Computed values

r2SCAN-L predicts that Mn6Bi2P in P-62m (spins alternating (0001) planes) has a calculated bandgap of 0.00 eV.
rVV10 predicts that TiZrTaSe<sub>6</sub> in P3m1 (+3% (0001) biaxial strain) has a density of states within about 0.2 eV of the Fermi energy of 0.472 states/eV per atom, a strain energy of 15.57 meV/atom and a ⟨σ<sub>∥</sub>⟩ (tension positive) of 3.342 GPa.
SevenNet-l3i5+D3(BJ) (machine-learned potential) predicts that CCl<sub>3</sub>F<sub>3</sub>Si in C2/m (under 3 GPa) (remark: without LO-TO splitting) has an ω<sub>max</sub>(Γ) of 1134 cm^-1.
OFR2 predicts that Mn<sub>3</sub>Fe<sub>3</sub>Pt<sub>2</sub>Ni<sub>4</sub> in P2/m has a net spin moment of 1.87 Bohr magnetons per atom.
PBEsol+U predicts that Hf<sub>2</sub>TiO<sub>5</sub> in Cmc2<sub>1</sub> has a calculated bandgap of 0.92 eV.
r2SCAN gives FeSb<sub>2</sub>O<sub>6</sub> in P312 a density of states within about 0.4 eV of the Fermi energy of 0.277 states/eV per atom, a spin polarization P close to the Fermi level of -80.12 %, a largest atomic spin magnetic moment of 3.896 μB and an E<sub>rel</sub> (reference: P-31m ordering, 67% unlike pairs) of -3.585 meV/atom.
EAM (force field) gives PtNi<sub>4</sub>Al<sub>5</sub> in P4/m (remark: doubtful: it relaxed to a cell whose proportions differ from the given one's by over 8%; without LO-TO splitting) an ω<sub>max</sub>(Γ) of 316 cm^-1.
r2SCAN predicts that Ta<sub>6</sub>InSn in Pm-3 has an average volume per atom of 18.6 Å^3/atom.
PET-OMat-S (machine-learned potential) gives Ca<sub>3</sub>V<sub>2</sub>O<sub>8</sub> (tricalcium divanadate) in C2/m (-0.75% axial strain in the [010] direction) an average volume per atom of 13.7 Å^3/atom.
PBEsol gives Ti<sub>2</sub>Cr<sub>2</sub>C<sub>3</sub> in R-3m (at the lattice parameters of Ti<sub>2</sub>Mo<sub>2</sub>C<sub>3</sub>) a net spin moment of 0.42 Bohr magnetons per atom.
GLLB-SC gives CdZn<sub>5</sub>STe<sub>3</sub>Se<sub>2</sub> in Pm (at the lattice parameters of MgZn<sub>5</sub>STe<sub>3</sub>Se<sub>2</sub>) an electron effective mass of 0.11 m_e.
PET-OMat-S (machine-learned potential) gives Sr<sub>2</sub>BiI in R-3m a lowest zone-centre optic mode frequency (negative when imaginary) of 37.49 cm^-1.
HSE06 predicts that MnRuRhGa in R3m (under 12 GPa) has a density of states within about 0.4 eV of the Fermi energy of 0.304 states/eV per atom and a largest atomic spin magnetic moment of 3.924 μB.
r2SCAN predicts that MnAu<sub>6</sub>Ag<sub>2</sub> in C2/m (-2.4% (100) biaxial strain) (remark: doubtful) has a spin polarization P close to the Fermi level of 3.90 % and a strain energy of 9.296 meV/atom.
HSE06+D3(BJ) gives C<sub>10</sub>H<sub>10</sub>Cl<sub>4</sub>N<sub>2</sub>Pt in C2/m (under 6 GPa) an electron effective mass of 1.71 m_e.
PBEsol gives AgAuIn<sub>2</sub>Te<sub>4</sub> in I-42m a formation energy per atom of -0.19 eV/atom.